rev-vdW-DF2 on r²SCAN+rVV10 geometries run on lone Bi atom on substrate-free pristine single-layer graphene (remark: not checked against measurements) finished: activation energy for penetration of the sheet from the site where it lands = 13.14 eV
RPBE on r²SCAN+rVV10 geometries run on single Pt atom on freestanding 1T-TiS2 monolayer with two S vacancies at nearest sites on opposite faces (remark: not checked against measurements; the empty opening is metastable) finished: activation energy for penetration of the sheet from the site where it lands = 0.87 eV
HSE06-D3(BJ) on r²SCAN+rVV10 geometries run on single Si atom on freestanding graphene with one C monovacancy (remark: r2SCAN+rVV10 missed the one such barrier measured; only between two bound sites, not for getting free; partly strain, at r2SCAN+rVV10's lattice constant) finished: barrier to cross the sheet from the site where it first adsorbs = 0.58 eV
HSE06+rVV10 on r²SCAN+rVV10 geometries run on Ru adatom on free-standing 1L 1H-MoSe2 with a MoSe6 nanopore (one Mo and all six Se bonded to it absent) (remark: not checked against measurements; the empty opening is metastable; a trap on the path costs more to leave; leaving the opening costs more; this method shows no barrier at that structure) finished: activation energy for penetration of the sheet from the site where it lands = -0.09 eV
r²SCAN+rVV10 on rev-vdW-DF2 geometries run on single Pt atom on freestanding 1H-NbS2 monolayer with an S divacancy formed by removing the top and bottom S atoms of one column (remark: not checked against measurements; leaving the opening costs more; noisy, as this method makes the sheet falsely magnetic) finished: activation energy for penetration of the sheet from the site where it lands = 1.21 eV
RPBE on r²SCAN+rVV10 geometries run on single Ta atom on freestanding 1T-SnS2 monolayer with one S vacancy in the top S layer (remark: not checked against measurements; may not be converged; a trap on the path costs more to leave) finished: crossing barrier from the upper face to the lower face, with the landed adatom as initial state = 0.09 eV, permeation barrier through the sheet from the lower side, relative to the adsorption site where the atom lands = 2.70 eV
HSE06+rVV10 on r²SCAN+rVV10 geometries run on one K atom on free-standing monolayer 1H-MoS2 with two neighbouring empty S columns (remark: not checked against measurements) finished: activation energy for penetration of the sheet from the site where it lands = 4.79 eV
RPBE on r²SCAN+rVV10 geometries run on single Mn atom on suspended pristine single-layer h-BN, 4% biaxial tension applied (remark: not checked against measurements; assumes that the spin changes freely) finished: activation energy for penetration of the sheet from the site where it lands = 4.95 eV
RPBE on r²SCAN+rVV10 geometries run on one W atom on a free-standing h-BN monolayer with a four-atom vacancy (one N atom plus its three nearest neighbors removed) (remark: not checked against measurements; leaving the opening costs more) finished: activation energy for penetration of the sheet from the site where it lands = 0.01 eV
r²SCAN+rVV10 run on isolated Cu atom on a suspended pristine GaSe monolayer (remark: not checked against measurements; a trap on the path costs more to leave) finished: activation energy for penetration of the sheet from the site where it lands = 0.27 eV
r²SCAN+rVV10 run on lone Sb atom on a substrate-free pristine 1H-MoTe2 single layer (remark: not checked against measurements) finished: activation energy for penetration of the sheet from the site where it lands = 2.88 eV
rev-vdW-DF2 on r²SCAN+rVV10 geometries run on one Mn atom on a free-standing trigonal-prismatic (1H) MoSe2 monolayer missing one Se atom from its upper face (remark: not checked against measurements; assumes that the spin changes freely) finished: crossing barrier from the upper face to the lower face, with the landed adatom as initial state = 2.46 eV, permeation barrier through the sheet from the lower side, relative to the adsorption site where the atom lands = 0.09 eV
rev-vdW-DF2 on r²SCAN+rVV10 geometries run on Sb adatom on free-standing 1L 1H-WSe2 with one top-face Se atom exchanged for O (remark: not checked against measurements; assumes that the spin changes freely) finished: crossing barrier from the upper face to the lower face, with the landed adatom as initial state = 5.04 eV, permeation barrier through the sheet from the lower side, relative to the adsorption site where the atom lands = 4.90 eV
r²SCAN+rVV10 run on single Sb atom on freestanding 1T-HfSe2 monolayer with two Se vacancies at nearest sites on opposite faces (remark: not checked against measurements; may not be converged; the empty opening is metastable; leaving the opening costs more) finished: activation energy for penetration of the sheet from the site where it lands = 1.80 eV
RPBE on r²SCAN+rVV10 geometries run on lone Pt adatom on a suspended 1H-MoS2 sheet, one layer thick, where the three S columns around one ring are vacant (remark: not checked against measurements; assumes that the spin changes freely; leaving the opening costs more) finished: activation energy for penetration of the sheet from the site where it lands = 1.10 eV
rev-vdW-DF2 on r²SCAN+rVV10 geometries run on one Ni atom on free-standing monolayer 1T-PtSe2 with two Se vacancies, one in each face and as close as they can be (remark: not checked against measurements) finished: activation energy for penetration of the sheet from the site where it lands = 1.04 eV
HSE06+rVV10 on r²SCAN+rVV10 geometries run on single Na atom on freestanding 1T-ZrS2 monolayer with one S vacancy in the top S layer (remark: not checked against measurements; a trap on the path costs more to leave) finished: crossing barrier from the upper face to the lower face, with the landed adatom as initial state = 2.73 eV, permeation barrier through the sheet from the lower side, relative to the adsorption site where the atom lands = 3.00 eV
HSE06+rVV10 on r²SCAN+rVV10 geometries run on single Hf atom on defective monolayer h-BN (free-standing, single N vacancy) (remark: not checked against measurements; a trap on the path costs more to leave; from below, a trap on the path costs more to leave; the highest hop lies on one face, not in the crossing; leaving the opening costs more) finished: crossing barrier from the upper face to the lower face, with the landed adatom as initial state = 2.00 eV, permeation barrier through the sheet from the lower side, relative to the adsorption site where the atom lands = 2.00 eV
r²SCAN+rVV10 run on one V atom on free-standing monolayer h-BN with a single B vacancy (remark: not checked against measurements; leaving the opening costs more) finished: activation energy for penetration of the sheet from the site where it lands = 1.22 eV
HSE06+rVV10 on r²SCAN+rVV10 geometries run on single Pd atom on freestanding 1T-SnS2 monolayer with two S vacancies at nearest sites on opposite faces (remark: not checked against measurements) finished: activation energy for penetration of the sheet from the site where it lands = 1.62 eV
r²SCAN+rVV10 run on one Ca atom on free-standing monolayer 1H-MoS2 with two neighbouring empty S columns (remark: not checked against measurements; assumes that the spin changes freely) finished: activation energy for penetration of the sheet from the site where it lands = 3.87 eV
rev-vdW-DF2 on r²SCAN+rVV10 geometries run on single Ta atom on defective monolayer h-BN (free-standing, single B vacancy) (remark: not checked against measurements; assumes that the spin changes freely; leaving the opening costs more) finished: activation energy for penetration of the sheet from the site where it lands = 1.16 eV
rev-vdW-DF2 on r²SCAN+rVV10 geometries run on lone Co atom on a substrate-free pristine 1H-MoSe2 single layer (remark: not checked against measurements) finished: activation energy for penetration of the sheet from the site where it lands = 0.85 eV
rev-vdW-DF2 on r²SCAN+rVV10 geometries run on isolated Ti atom on suspended single-layer h-BN containing a V_B, strained 6% biaxially in tension (remark: not checked against measurements) finished: activation energy for penetration of the sheet from the site where it lands = 0.26 eV
r²SCAN+rVV10 run on single Co atom on suspended h-BN monolayer with a tetravacancy centred on one N whose 6 edge atoms are each terminated by one H (remark: not checked against measurements) finished: activation energy for penetration of the sheet from the site where it lands = 0.74 eV
HSE06+rVV10 on r²SCAN+rVV10 geometries run on lone gold atom on a free-standing one-layer GaSe membrane with one missing Se atom in the top face (remark: not checked against measurements; the highest hop lies on one face, not in the crossing) finished: crossing barrier from the upper face to the lower face, with the landed adatom as initial state = 2.76 eV, permeation barrier through the sheet from the lower side, relative to the adsorption site where the atom lands = 0.19 eV
HSE06+rVV10 on r²SCAN+rVV10 geometries run on one V atom on free-standing pristine monolayer 1T-PtSe2 (remark: not checked against measurements; a trap on the path costs more to leave) finished: activation energy for penetration of the sheet from the site where it lands = 0.22 eV
r²SCAN+rVV10 run on one Pt atom on free-standing pristine monolayer h-BN (remark: not checked against measurements) finished: activation energy for penetration of the sheet from the site where it lands = 5.78 eV
rev-vdW-DF2 on r²SCAN+rVV10 geometries run on one Ag atom on free-standing monolayer GaS with one S vacancy in the upper face (remark: not checked against measurements) finished: crossing barrier from the upper face to the lower face, with the landed adatom as initial state = 2.01 eV, permeation barrier through the sheet from the lower side, relative to the adsorption site where the atom lands = 1.13 eV
rev-vdW-DF2 on r²SCAN+rVV10 geometries run on lone Cr atom on free-standing trigonal-prismatic (1H) monolayer MoS2 with two O replacing the stacked S pair of one column (remark: not checked against measurements; the path crosses beside the opening; assumes that the spin changes freely) finished: activation energy for penetration of the sheet from the site where it lands = 2.11 eV
rev-vdW-DF2 on r²SCAN+rVV10 geometries run on Zr adatom on free-standing graphene with a 21.8° tilt grain boundary of pentagon-heptagon pairs (remark: not checked against measurements) finished: activation energy for penetration of the sheet from the site where it lands = 4.98 eV
r²SCAN+rVV10 run on single Mo atom on free-standing monolayer 1H-WSe2 with a single W vacancy (remark: not checked against measurements; a trap on the path costs more to leave; from below, a trap on the path costs more to leave; leaving the opening costs more) finished: crossing barrier from the upper face to the lower face, with the landed adatom as initial state = 0.01 eV, permeation barrier through the sheet from the lower side, relative to the adsorption site where the atom lands = 0.01 eV